Simulation summary

1. PdAl (R-3m): HSE06 hybrid DFT atomic volume 14.2 Å^3/atom
2. Ir5Co (P4/mmm): DFT (PBEsol) atomic volume 13.5 Å^3/atom
3. SnGe5Pb2 (R3m): WC atomic volume 28.8 Å^3/atom
4. AgCu2VSe4 (P-42m): HSE06 hybrid DFT atomic volume 25.0 Å^3/atom
5. Ag2PbBr4 (C2/m), +1.5% biaxial strain in the (010) plane: MACE-MPA-0 (machine-learned potential) atomic volume 35.7 Å^3/atom
6. WSSe (P-3m1), (0001) in-plane biaxial strain of -0.8%: GFN1-xTB (tight binding) atomic volume 17.7 Å^3/atom
7. Ga5N2AsSb2 (R3m): PET-OMat-S (machine-learned potential) atomic volume 20.8 Å^3/atom
8. Ba2P (Fm-3m): HSE06 hybrid DFT atomic volume 37.5 Å^3/atom